Computed values

When holes in BaMgS2 (Pmmn, no. 59) is calculated with HSE06 + SOC, the Seebeck coefficient at 900 K (doping 1e+18 per cm³) is 781 μV/K, the Seebeck coefficient at 900 K (doping 1e+19 per cm³) is 583 μV/K, the Seebeck coefficient at 900 K (doping 1e+20 per cm³) is 389 μV/K and the Seebeck coefficient at 900 K (doping 1e+21 per cm³) is 214 μV/K. We ran r2SCAN + SOC on holes in LiNbWO6 (P-421m, no. 113) and found that its Seebeck coefficient at 900 K (doping 1e+18 per cm³) is 736 μV/K, its Seebeck coefficient at 900 K (doping 1e+19 per cm³) is 537 μV/K, its Seebeck coefficient at 900 K (doping 1e+20 per cm³) is 339 μV/K and its Seebeck coefficient at 900 K (doping 1e+21 per cm³) is 145 μV/K.